Computed values

compound & case & functional & remark & result \\
\hline
non-crystalline In–Ga–Zn oxide with [In]:[Ga]:[Zn] = 5:1:3 & In atom (bonded to 5 O; 3.16 Å from the defect) at interstitial H (charge -1; as H on metal; nearest metals Zn at 1.7 Å, In at 1.9 Å, Zn at 2.6 Å, In at 3.2 Å and In at 3.3 Å) & HSE06 on r²SCAN geometries & such values missed their lab check, which had only other elements; a learned potential made the glass; usually not the lowest form at this charge; includes a lasting rearrangement of the glass & QCC C_Q for In-115 -256 MHz \\
amorphous In-Ga-Zn oxide (In:Ga:Zn = 3:1:1) & In atom (bonded to 4 O and 1 H; to 6 O without the defect; 1.86 Å from the defect) at interstitial H (charge -1; as H on metal; nearest metals Zn at 1.6 Å, In at 1.9 Å, In at 3.0 Å, In at 3.4 Å and In at 3.5 Å) & r2SCAN & such values missed their lab check, which had only other elements; a learned potential made the glass; usually not the lowest form at this charge & QCC C_Q for In-115 271 MHz; asymmetry parameter of the nuclear quadrupole interaction 0.09 \\
amorphous In-Ga oxide (In:Ga = 3:1) & In atom (bonded to 6 O; to 5 O without the defect; 3.78 Å from the defect) at an O vacancy holding two H (charge +2; as one H on metal and a hydroxyl; the missing O was bonded to 3 In and 1 Ga; nearest metals Ga at 2.0 Å, In at 2.1 Å, In at 2.2 Å, In at 2.4 Å and In at 3.6 Å) & r2SCAN & such values missed their lab check, which had only other elements; a learned potential made the glass; the sign means little, as η is near 1 & QCC C_Q for In-115 -133 MHz; asymmetry parameter of the nuclear quadrupole interaction 0.95 \\
non-crystalline In–Ga–Zn oxide with [In]:[Ga]:[Zn] = 2:3:1 & In atom (bonded to 5 O; 2.99 Å from the defect) at an O vacancy holding one H (charge +1; as H on metal; the missing O was bonded to 2 Ga and 1 Zn; nearest metals Ga at 1.7 Å, Ga at 1.7 Å, Zn at 2.6 Å, Ga at 3.5 Å and Zn at 3.5 Å) & LAK on r²SCAN geometries & such values missed their lab check, which had only other elements; a learned potential made the glass; includes a lasting rearrangement of the glass & QCC C_Q for In-115 101 MHz \\
amorphous In-Ga oxide (In:Ga = 1:5) & In atom (bonded to 6 O at 2.04 to 2.44 Å), defect-free, quenched sample 7 & r²SCAN with semicore states & such values missed their lab check, which had only other elements; a learned potential made the glass & QCC C_Q for In-115 -300 MHz \\
amorphous oxide of In and Zn in the atomic ratio 2:1 & In atom (bonded to 4 O; 2.90 Å from the defect) at interstitial H (charge -1; as a hydroxyl; nearest metals Zn at 2.1 Å, Zn at 2.4 Å, In at 2.7 Å, In at 2.8 Å and In at 2.9 Å) & LAK on r²SCAN geometries & such values missed their lab check, which had only other elements; a learned potential made the glass; it may ionize in a larger cell; metals trap two of the electrons, and in HSE06 such forms are almost never as stable as charge +1 & QCC C_Q for In-115 -348 MHz \\
amorphous In-Ga-Zn oxide (In:Ga:Zn = 5:1:6) & In atom (bonded to 4 O and 1 H; to 5 O without the defect; 2.17 Å from the defect) at an O vacancy holding two H (charge +2; as one H on metal and a hydroxyl; the missing O was bonded to 2 In and 1 Ga; nearest metals Ga at 1.8 Å, In at 2.3 Å, In at 2.4 Å, Zn at 3.4 Å and Zn at 3.7 Å) & r2SCAN & such values missed their lab check, which had only other elements; a learned potential made the glass & QCC C_Q for In-115 -334 MHz; asymmetry parameter of the nuclear quadrupole interaction 0.72 \\
amorphous In₂O₃ (a-In₂O₃) & In atom (neighbours O at 2.05, 2.06, 2.07 and 2.11 Å; nearest metal In at 3.32 Å; 2.23 Å from the defect) at an O vacancy (charge +2; the missing O was bonded to 3 In; nearest metals In at 2.1 Å, In at 2.2 Å, In at 2.5 Å, In at 3.4 Å and In at 3.8 Å) & HSE06 on r²SCAN geometries & such values missed their lab check, which had only other elements; a learned potential made the glass & QCC C_Q for In-115 337 MHz; asymmetry parameter of the nuclear quadrupole interaction 0.39 \\
non-crystalline In–Ga–Zn oxide with [In]:[Ga]:[Zn] = 10:1:1 & In atom (bonded to 5 O; 2.56 Å from the defect) at interstitial H (charge -1; as a hydroxyl; nearest metals Ga at 2.4 Å, In at 2.6 Å, In at 2.7 Å, In at 2.7 Å and In at 3.2 Å) & r2SCAN & such values missed their lab check, which had only other elements; a learned potential made the glass; metals trap two of the electrons, and in HSE06 such forms are almost never as stable as charge +1; includes a lasting rearrangement of the glass & QCC C_Q for In-115 203 MHz; asymmetry parameter of the nuclear quadrupole interaction 0.84 \\
amorphous oxide of In and Ga in the atomic ratio 1:2 & In atom (bonded to 6 O at 2.05 to 2.49 Å), defect-free, melt-quenched sample 6 & LAK on r²SCAN geometries & such values missed their lab check, which had only other elements; a learned potential made the glass & QCC C_Q for In-115 -152 MHz \\
amorphous In-Zn oxide (In:Zn = 1:1) & In atom (bonded to 5 O; 2.66 Å from the defect) at an O vacancy (charge +2; the missing O was bonded to 4 In; nearest metals In at 1.7 Å, In at 2.5 Å, In at 2.7 Å, In at 2.7 Å and Zn at 3.5 Å) & LAK on r²SCAN geometries & such values missed their lab check, which had only other elements; a learned potential made the glass; the structure isn't a minimum in HSE06; the sign means little, as η is near 1 & QCC C_Q for In-115 -203 MHz \\
amorphous oxide of In and Zn in the atomic ratio 1:5 & In atom (bonded to 4 O at 2.03 to 2.10 Å), defect-free, melt-quenched sample 6 & LAK on r²SCAN geometries & such values missed their lab check, which had only other elements; a learned potential made the glass & QCC C_Q for In-115 248 MHz \\
amorphous oxide of In and Ga in the atomic ratio 2:1 & In atom (with a share of the trapped electrons; neighbours O at 2.10, 2.21, 2.24, 2.29 and 2.37 Å; nearest metal Ga at 3.10 Å; 2.06 Å from the defect) at an O vacancy (charge 0; the missing O was bonded to 2 In and 1 Ga; nearest metals In at 1.9 Å, In at 2.1 Å, Ga at 2.2 Å, In at 3.6 Å and In at 3.6 Å) & r2SCAN & such values missed their lab check, which had only other elements; a learned potential made the glass; it may ionize in a larger cell; the sign means little, as η is near 1 & QCC C_Q for In-115 -128 MHz; asymmetry parameter of the nuclear quadrupole interaction 0.99 \\
amorphous In-Zn oxide (In:Zn = 1:2) & In atom (bonded to 5 O and 1 H; to 6 O without the defect; 2.13 Å from the defect) at an O vacancy holding one H (charge -1; as H on metal; the missing O was bonded to 3 In and 2 Zn; nearest metals In at 1.8 Å, Zn at 2.1 Å, In at 2.3 Å, In at 2.8 Å and Zn at 2.9 Å) & r2SCAN & such values missed their lab check, which had only other elements; a learned potential made the glass; it may ionize in a larger cell; metals trap two of the electrons, and in HSE06 such forms are almost never as stable as charge +1 & QCC C_Q for In-115 184 MHz; asymmetry parameter of the nuclear quadrupole interaction 0.35 \\
non-crystalline In–Ga–Zn oxide with [In]:[Ga]:[Zn] = 1:4:1 & In atom (bonded to 5 O; to 6 O without the defect; 2.77 Å from the defect) at an O vacancy (charge +2; the missing O was bonded to 1 In, 1 Ga and 1 Zn; nearest metals Ga at 2.0 Å, Zn at 2.3 Å, In at 2.8 Å, Ga at 3.1 Å and Zn at 3.1 Å) & HSE06 on r²SCAN geometries & such values missed their lab check, which had only other elements; a learned potential made the glass; includes a lasting rearrangement of the glass & QCC C_Q for In-115 156 MHz \\
non-crystalline In–Ga–Zn oxide with [In]:[Ga]:[Zn] = 1:1:2 & In atom (bonded to 5 O; 3.74 Å from the defect) at an O vacancy (charge +2; the missing O was bonded to 2 In and 2 Zn; nearest metals Zn at 2.3 Å, In at 2.3 Å, In at 2.4 Å, Zn at 2.9 Å and Zn at 3.2 Å) & HSE06 on r²SCAN geometries & such values missed their lab check, which had only other elements; a learned potential made the glass; includes a lasting rearrangement of the glass & QCC C_Q for In-115 -199 MHz \\